Relaxed structures from a DFT study of the step O-H* + Hf(MeCp)2Me(OMe) → O-Hf(MeCp)2Me* + MeOH on α-cristobalite SiO2(101) with 4.9 single silanols per nm²

They can include metastable forms, forms that only their symmetry keeps from distorting, and reference structures, such as a clean host or a free molecule. Many lattices were held, and may come from another functional. Learned potentials proposed many of the starting structures, and made any amorphous part.

A slab (13 C, 32 H, 1 Hf, 64 O and 32 Si atoms), relaxed in r2SCAN+rVV10 with the first 40 atoms held:
142
Lattice="12.8567 0 0 -2.0524 12.6918 0 0 0 23" pbc="T T F"
H 7.08 2.814 4.75
H 3.353 5.987 4.75
H -0.375 9.16 4.75
H 8.755 12.333 4.75
H 1.73 0.184 5.224
H 10.859 3.357 5.224
H 7.132 6.53 5.224
H 3.405 9.703 5.224
O 5.86 1.102 6.082
Si 6.589 2.542 6.105
O 2.133 4.275 6.082
Si 2.862 5.715 6.105
O 11.262 7.448 6.082
Si -0.866 8.888 6.105
O 7.535 10.621 6.082
Si 8.264 12.061 6.105
O 9.267 0.518 6.523
O 5.539 3.691 6.523
O 1.812 6.864 6.523
O 10.941 10.037 6.523
Si 2.254 0.295 6.593
O 0 2.816 6.648
Si 11.383 3.467 6.593
O 9.129 5.989 6.648
Si 7.656 6.64 6.593
O 5.402 9.162 6.648
Si 3.929 9.813 6.593
O 1.675 12.335 6.648
O 2.383 1.84 7.04
O 11.512 5.013 7.04
O 7.785 8.186 7.04
O 4.058 11.358 7.04
Si 5.232 0.017 7.095
Si 1.505 3.19 7.095
Si 10.634 6.363 7.095
Si 6.907 9.536 7.095
O 7.806 2.577 7.164
O 4.078 5.75 7.164
O 0.351 8.923 7.164
O 9.481 12.096 7.164
Si 9.11 1.723 7.595
O 10.409 2.681 7.615
Si 5.378 4.89 7.601
O 6.68 5.849 7.616
Si 1.65 8.063 7.601
O 2.953 9.019 7.617
Si 10.78 11.237 7.603
O -0.774 12.193 7.617
O 5.239 0.645 8.588
O 1.528 3.848 8.563
O 10.673 7.014 8.569
O 6.896 10.179 8.582
O 8.944 1.142 9.09
O 5.201 4.282 9.088
O 1.446 7.46 9.086
O 10.577 10.658 9.098
O 0.119 2.15 9.983
Si 0.872 3.585 10.005
O 9.209 5.353 9.97
Si 10.003 6.764 10.008
O 5.473 8.53 10.03
Si 6.258 9.947 10.048
O 1.765 11.68 10.034
Si 4.604 0.407 10.056
O -0.171 4.771 10.348
O 8.987 7.969 10.346
O 3.591 1.617 10.422
O 5.262 11.149 10.452
Si 9.438 1.375 10.611
Si 5.699 4.511 10.613
Si 1.948 7.657 10.614
Si 11.083 10.852 10.626
O 3.417 7.025 10.828
O -0.309 10.21 10.833
O 10.903 0.751 10.877
O 7.17 3.895 10.868
O 5.83 6.084 10.937
O 9.574 2.943 10.98
O 2.079 9.224 10.976
O -1.637 12.415 11.007
Si 12.456 1.111 11.12
O 2.044 3.636 11.113
Si 8.711 4.301 11.104
O 11.159 6.774 11.141
Si 4.953 7.43 11.106
O 7.451 9.951 11.145
Si 1.231 10.593 11.116
O 5.765 0.416 11.181
Si 3.359 2.786 11.526
Si -0.382 5.9 11.493
Si 8.766 9.086 11.499
O 8.373 0.634 11.563
O 4.656 3.755 11.591
O 0.901 6.881 11.579
O 10.037 10.082 11.595
Si 5.063 12.296 11.591
O -0.167 1.786 12.588
O 8.929 4.977 12.576
O 5.105 8.006 12.615
O 1.39 11.189 12.62
H 0.748 1.767 12.911
H 9.841 4.951 12.902
O -0.742 5.185 12.914
H 6.005 8.192 12.914
O 8.441 8.358 12.923
H 2.299 11.326 12.916
O 2.951 2.201 12.981
H 8.74 7.446 13.025
H 7.816 11.866 13.002
H -0.343 4.324 13.088
O 4.888 11.699 13.063
H 3.624 1.783 13.542
H 8.574 1.677 13.756
H 3.631 9.284 13.983
C 8.201 11.932 14.021
H 9.144 12.487 13.971
H 5.563 1.644 14.092
H 4.345 0.338 14.296
H 8.429 10.923 14.373
C 8.581 1.132 14.688
C 5.188 0.861 14.765
H 6.664 9.204 14.764
C 3.7 9.763 14.95
C 7.248 12.626 14.938
Hf 4.783 12.028 15.036
H 1.788 10.881 15.123
H 5.8 7.807 15.4
C 2.747 10.612 15.543
C 6.059 8.85 15.605
H 4.815 1.34 15.676
C 4.823 9.667 15.821
C 7.863 1.48 15.857
H 7.222 2.342 15.97
C 6.939 12.228 16.261
H 6.696 8.87 16.492
C 8.109 0.492 16.833
C 3.26 11.05 16.791
H 7.339 11.351 16.751
C 4.52 10.443 16.971
H 2.766 11.718 17.482
H 7.698 0.466 17.832
H 5.169 10.564 17.827

A slab (13 C, 32 H, 1 Hf, 64 O and 32 Si atoms), relaxed in rev-vdW-DF2 with the first 40 atoms held:
142
Lattice="12.8567 0 0 -2.0524 12.6918 0 0 0 23" pbc="T T F"
H 7.08 2.814 4.75
H 3.353 5.987 4.75
H -0.375 9.16 4.75
H 8.755 12.333 4.75
H 1.73 0.184 5.224
H 10.859 3.357 5.224
H 7.132 6.53 5.224
H 3.405 9.703 5.224
O 5.86 1.102 6.082
Si 6.589 2.542 6.105
O 2.133 4.275 6.082
Si 2.862 5.715 6.105
O 11.262 7.448 6.082
Si -0.866 8.888 6.105
O 7.535 10.621 6.082
Si 8.264 12.061 6.105
O 9.267 0.518 6.523
O 5.539 3.691 6.523
O 1.812 6.864 6.523
O 10.941 10.037 6.523
Si 2.254 0.295 6.593
O 0 2.816 6.648
Si 11.383 3.467 6.593
O 9.129 5.989 6.648
Si 7.656 6.64 6.593
O 5.402 9.162 6.648
Si 3.929 9.813 6.593
O 1.675 12.335 6.648
O 2.383 1.84 7.04
O 11.512 5.013 7.04
O 7.785 8.186 7.04
O 4.058 11.358 7.04
Si 5.232 0.017 7.095
Si 1.505 3.19 7.095
Si 10.634 6.363 7.095
Si 6.907 9.536 7.095
O 7.806 2.577 7.164
O 4.078 5.75 7.164
O 0.351 8.923 7.164
O 9.481 12.096 7.164
Si 9.111 1.718 7.617
O 10.418 2.681 7.646
Si 5.379 4.885 7.623
O 6.689 5.849 7.647
Si 1.651 8.058 7.623
O 2.962 9.02 7.648
Si 10.781 11.232 7.625
O -0.764 12.193 7.648
O 5.242 0.656 8.6
O 1.531 3.859 8.573
O 10.679 7.024 8.58
O 6.891 10.19 8.594
O 8.931 1.125 9.119
O 5.189 4.262 9.117
O 1.434 7.442 9.116
O 10.563 10.642 9.128
O 0.13 2.13 10.002
Si 0.866 3.587 10.023
O 9.214 5.333 9.984
Si 9.996 6.765 10.024
O 1.774 11.66 10.049
Si 4.597 0.41 10.074
O 5.477 8.511 10.052
Si 6.249 9.95 10.072
O 3.555 1.614 10.436
O -0.206 4.766 10.361
O 8.952 7.966 10.352
O 5.226 11.143 10.485
Si 9.451 1.35 10.648
Si 5.713 4.482 10.649
Si 1.96 7.628 10.652
Si 11.095 10.823 10.664
O 10.919 0.694 10.902
O 7.187 3.835 10.892
O 3.431 6.965 10.854
O -0.293 10.152 10.852
O 9.624 2.925 11.029
O 5.879 6.063 10.981
O 2.126 9.201 11.024
O 2.038 3.668 11.147
Si 8.729 4.28 11.14
Si 4.969 7.405 11.145
O -1.592 12.392 11.061
O 5.755 0.447 11.221
Si 12.475 1.089 11.159
O 11.148 6.8 11.178
O 7.446 9.981 11.183
Si 1.249 10.569 11.151
Si -0.401 5.891 11.531
Si 8.75 9.074 11.534
O 8.383 0.619 11.623
Si 3.342 2.782 11.564
O 0.906 6.858 11.637
Si 5.045 12.296 11.64
O 4.665 3.734 11.65
O 10.047 10.054 11.653
O -0.161 1.784 12.636
O 8.934 4.975 12.62
O 5.112 7.987 12.668
O 1.391 11.181 12.664
H 0.765 1.77 12.962
O 2.902 2.184 13.022
H 9.858 4.948 12.951
O -0.792 5.156 12.952
H 8.694 7.398 13.046
H 6.027 8.145 12.973
O 8.394 8.323 12.955
H 2.311 11.316 12.965
H -0.403 4.275 13.112
O 4.844 11.702 13.125
H 7.845 11.875 13.093
H 3.573 1.758 13.598
H 8.554 1.681 13.804
H 3.657 9.238 14.082
C 8.209 11.944 14.128
H 9.162 12.502 14.099
H 5.515 1.649 14.19
H 4.293 0.329 14.422
H 8.429 10.927 14.49
C 8.556 1.144 14.751
C 5.153 0.857 14.872
H 6.678 9.144 14.892
C 3.713 9.739 15.048
C 7.234 12.644 15.026
Hf 4.769 12.026 15.112
H 1.775 10.84 15.182
H 5.804 7.776 15.609
C 2.74 10.59 15.619
H 4.8 1.336 15.801
C 6.069 8.836 15.759
C 7.823 1.505 15.912
C 4.831 9.669 15.936
H 7.175 2.373 16.01
C 6.916 12.263 16.358
H 6.714 8.899 16.649
C 8.071 0.532 16.909
C 3.236 11.054 16.871
H 7.326 11.393 16.871
C 4.506 10.462 17.074
H 2.723 11.732 17.552
H 7.65 0.518 17.914
H 5.145 10.6 17.945

A slab (13 C, 32 H, 1 Hf, 64 O and 32 Si atoms), relaxed in PBEsol with the first 40 atoms held:
142
Lattice="12.8567 0 0 -2.0524 12.6918 0 0 0 23" pbc="T T F"
H 7.08 2.814 4.75
H 3.353 5.987 4.75
H -0.375 9.16 4.75
H 8.755 12.333 4.75
H 1.73 0.184 5.224
H 10.859 3.357 5.224
H 7.132 6.53 5.224
H 3.405 9.703 5.224
O 5.86 1.102 6.082
Si 6.589 2.542 6.105
O 2.133 4.275 6.082
Si 2.862 5.715 6.105
O 11.262 7.448 6.082
Si -0.866 8.888 6.105
O 7.535 10.621 6.082
Si 8.264 12.061 6.105
O 9.267 0.518 6.523
O 5.539 3.691 6.523
O 1.812 6.864 6.523
O 10.941 10.037 6.523
Si 2.254 0.295 6.593
O 0 2.816 6.648
Si 11.383 3.467 6.593
O 9.129 5.989 6.648
Si 7.656 6.64 6.593
O 5.402 9.162 6.648
Si 3.929 9.813 6.593
O 1.675 12.335 6.648
O 2.383 1.84 7.04
O 11.512 5.013 7.04
O 7.785 8.186 7.04
O 4.058 11.358 7.04
Si 5.232 0.017 7.095
Si 1.505 3.19 7.095
Si 10.634 6.363 7.095
Si 6.907 9.536 7.095
O 7.806 2.577 7.164
O 4.078 5.75 7.164
O 0.351 8.923 7.164
O 9.481 12.096 7.164
Si 9.112 1.721 7.613
O 10.416 2.682 7.634
Si 5.381 4.887 7.616
O 6.686 5.851 7.635
Si 1.653 8.06 7.619
O 2.958 9.022 7.636
Si 10.782 11.235 7.62
O -0.766 12.192 7.636
O 5.234 0.647 8.598
O 1.53 3.85 8.571
O 10.681 7.017 8.577
O 6.875 10.179 8.596
O 8.952 1.157 9.128
O 5.206 4.274 9.113
O 1.462 7.457 9.118
O 10.568 10.671 9.132
O 0.113 2.14 10.002
Si 0.86 3.587 10.016
O 9.179 5.359 9.97
Si 9.988 6.77 10.013
Si 4.588 0.416 10.071
O 5.434 8.547 10.072
Si 6.239 9.962 10.077
O 1.749 11.68 10.056
O -0.202 4.774 10.339
O 8.965 7.986 10.329
O 3.562 1.629 10.428
O 5.247 11.171 10.503
Si 9.43 1.401 10.666
Si 5.686 4.516 10.652
Si 1.934 7.658 10.666
Si 11.062 10.856 10.676
O 3.404 7.03 10.94
O -0.327 10.207 10.892
O 10.895 0.774 10.972
O 9.575 2.974 11.045
O 7.16 3.901 10.95
O 5.827 6.096 10.966
O 2.065 9.23 11.034
O 2.027 3.669 11.138
O -1.653 12.418 11.088
O 5.745 0.452 11.21
Si 12.459 1.136 11.187
Si 8.705 4.338 11.153
O 11.134 6.789 11.167
Si 4.952 7.447 11.176
O 7.44 9.975 11.176
Si 1.218 10.608 11.166
Si -0.414 5.885 11.511
Si 8.741 9.071 11.52
O 8.358 0.661 11.627
Si 3.331 2.79 11.554
O 4.638 3.757 11.639
O 0.875 6.87 11.625
Si 5.037 12.322 11.648
O 10.021 10.066 11.651
O -0.115 1.853 12.638
O 8.964 5.063 12.608
O 5.188 8.006 12.691
O 1.391 11.225 12.669
H 0.833 1.861 12.911
H 9.907 5.038 12.892
O -0.808 5.132 12.918
H 6.129 8.145 12.929
O 8.373 8.292 12.92
H 2.317 11.407 12.928
O 2.88 2.193 13.004
H -0.464 4.222 13.028
H 8.665 7.358 12.976
O 4.814 11.752 13.136
H 7.801 12.03 13.225
H 3.533 1.727 13.582
H 8.373 1.738 13.795
H 5.329 1.579 14.122
H 3.892 9.18 14.106
C 8.106 12.105 14.28
H 9.051 12.677 14.301
H 4.123 0.24 14.401
H 8.323 11.091 14.655
C 4.972 0.806 14.831
C 8.357 1.24 14.766
H 1.796 10.657 14.976
C 9.126 0.095 15.114
H 6.704 9.148 15.061
C 3.819 9.716 15.055
Hf 4.657 12.07 15.114
C 2.736 10.499 15.508
H 4.61 1.312 15.741
C 7.557 1.604 15.877
H 6.863 2.444 15.916
C 6.143 9.007 16.001
C 4.856 9.767 16.033
H 5.952 7.923 16.1
C 6.715 12.439 16.443
H 6.803 9.301 16.832
C 3.084 11.043 16.775
C 7.805 0.68 16.918
H 7.138 11.604 17.004
C 4.374 10.571 17.105
H 2.462 11.702 17.383
H 7.336 0.678 17.903
H 4.926 10.795 18.019
